Computed values

Crystal	Space group	System	Theory	Remark	Result
4H-SiC	P6_3mc, no. 186	O_i–F_C center, 4H phase, q = +1, C lattice site with 4 C–Si distances of 1.89 Å	DFT (r2SCAN)	such values missed their lab check	C 1s BE(defective) − BE(pristine), initial state only, 2-atom mean for the lower-valued of 2 kinds of site at 3.0 Å from the defect centre 0.69 eV; C 1s BE(defective) − BE(pristine), initial state only, 2-atom mean for the higher-valued of 2 kinds of site at 3.0 Å from the defect centre 0.82 eV; initial-state C 1s BE shift vs. the perfect crystal (avg. of 4 atoms, 3.1 Å from defect center) 0.35 eV; initial-state C 1s BE shift vs. the perfect crystal (avg. of 4 atoms, 3.3 Å from defect center) 0.13 eV
C	Fd-3m, no. 227	C_i, defect charge of -2	DFT (r2SCAN)	such values missed their lab check	initial-state C 1s core-level binding energy shift relative to the pristine crystal for an atom 3.9 Å from the defect center -4.57 eV